Simulation summary

alpha-quartz SiO2 (space group P3221), oxygen self-interstitial, charge +1, spin 1/2, about C1 symmetry, nucleus: O with 1 O at 1.31 Å and 1 Si at 1.77 Å, part of the defect, 1.31 Å from the atom with the most spin | r2SCAN on HSE06 geometries | quadrupole coupling eQVzz/h of ¹⁷O: -13.6 MHz | net spin on the atom (in its Voronoi cell): 0.452 electrons
rutile TiO2 (space group P42/mnm), aluminum–vacancy defect pair (Al_Ti–V_O), charge 0, spin 1/2, about C1 symmetry, nucleus: O with 3 Ti at 1.87 to 2.01 Å, 2.01 Å from the atom with the most spin | r2SCAN on HSE06 geometries | quadrupole coupling eQVzz/h of ¹⁷O: 1.04 MHz | net spin on the atom (in its Voronoi cell): 0.016 electrons
monoclinic HfO2 (space group P21/c), Si on Hf's site next to interstitial O, charge -1, spin 1/2, about C1 symmetry, nucleus: O with 1 Si at 1.63 Å and 1 Hf at 2.23 Å, part of the defect, 1.98 Å from the atom with the most spin | r2SCAN on HSE06 geometries (remark: this charge is never the stable one) | quadrupole coupling eQVzz/h of ¹⁷O: -6.12 MHz | net spin on the atom (in its Voronoi cell): 0.455 electrons
baddeleyite (ZrO2), lanthanum at the zirconium position, charge +1, spin 1, about C1 symmetry, nucleus: O with 2 Zr at 2.05 to 2.24 Å, 1 O at 2.29 Å and 1 La at 2.36 Å, with the most spin, mean of 2 alike | r2SCAN on HSE06 geometries (remark: a lower, rearranged state exists) | quadrupole coupling eQVzz/h of ¹⁷O: -7.67 MHz | net spin on the atom (in its Voronoi cell): 0.466 electrons
α-Al2O3 (space group R-3c), gallium at the aluminum position, charge +1, spin 1/2, about C1 symmetry, nucleus: O with 4 Al at 1.89 to 2.08 Å, 2.4 Å from the atom with the most spin | r2SCAN on HSE06 geometries | quadrupole coupling eQVzz/h of ¹⁷O: -3.28 MHz | net spin on the atom (in its Voronoi cell): 0.285 electrons
ZnO, tin–vacancy defect pair (Sn_Zn–V_Zn), charge +2, spin 1, about Cs symmetry, nucleus: O with 4 Zn at 1.95 to 1.99 Å, 3.0 Å from the atom with the most spin, mean of 2 alike | r2SCAN on HSE06 geometries | quadrupole coupling eQVzz/h of ¹⁷O: -0.77 MHz | net spin on the atom (in its Voronoi cell): 0.056 electrons
monoclinic InGaZnO4 (space group P2/m), vacancy–hydrogen defect pair (V_Ga–H_i), Ga and Zn ordered in rows, charge -1, spin 1/2, about C1 symmetry, nucleus: O with 2 Ga at 1.89 to 2.18 Å and 2 Zn at 1.98 to 1.99 Å, 2.55 Å from the atom with the most spin | PBEsol on HSE06 geometries (remark: this charge is never the stable one; the sign means little, as η is near 1) | quadrupole coupling eQVzz/h of ¹⁷O: 3.00 MHz
ZrSiO4 (space group I41/amd), vacancy of Si, charge -3, spin 1/2, about Cs symmetry, nucleus: O with 1 Si at 1.62 Å and 2 Zr at 2.27 to 2.28 Å, 2.23 Å from the atom with the most spin | r2SCAN on HSE06 geometries (remark: this charge is never the stable one) | quadrupole coupling eQVzz/h of ¹⁷O: -3.76 MHz | net spin on the atom (in its Voronoi cell): 0.085 electrons